| compound | symmetry | functional | mean distance between the lanthanum site and the 6 closest atoms [angstrom] |
|---|---|---|---|
| Na₂LaScTe₄ | No. 10 | GGA-PBEsol | 3.157 |
| InLaGe2O7 | C2/m | GGA-PBEsol | 2.424 |